- tilasite (CaMgAsO4F): BLYP theoretical E_g (direct) 4.481 eV
- YSc3 (P63/mmc): optB88-vdW V/N 25.8 Å³ per atom
- Ca3Hf2ZrO9 (Cmmm): AK13 effective mass of electrons 0.66 m_0
- KBO2 (I-42d): MACE-MPA-0 (machine-learned potential) enthalpy of formation -2.19 eV atom⁻¹; vs experiment: KBO2 (R-3c): formation enthalpy = -994.96 kJ/mol (298 K)
- SrPbCu4O4 (I-4m2): DFT (PBEsol) effective mass of electrons 0.74 m_0
- Ca2MgN6C6O6 (R-3, No. 148): DFT (PBEsol) theoretical E_g (direct) 4.197 eV
- SrZnS2O8 (P-3m1, No. 164): r2SCAN meta-GGA softest optical mode frequency at q = 0 (negative if unstable) -91.54 cm^-1
- LaInAlSn (Pmmm, No. 47): HSE06 hybrid DFT theoretical energy band gap 0.00 eV
- LaAg3Zn2 (P6/mmm, No. 191): r2SCAN meta-GGA V/N 20.0 Å³ per atom
- Hf2NbAlC4 (Pmmm): PET-OMAD-S (machine-learned potential) V/N 11.4 Å³ per atom
- Lu2Pt2Al (Immm, No. 71): optB88-vdW (remark: doubtful: it includes the strain energy of another functional's geometry) enthalpy of formation -1.18 eV atom⁻¹
- MgHg4STe4 (I-4m2, No. 119), pressurized to 3 GPa: r2SCAN meta-GGA unit-cell parameter a 4.488 Å, c-axis length 30.91 Å, density ρ 7.303 g/cc, mean nearest-neighbor separation 2.700 Å, minimum first-shell distance around Hg 2.579 Å, longest Hg–neighbour distance in the first coordination sphere 2.788 Å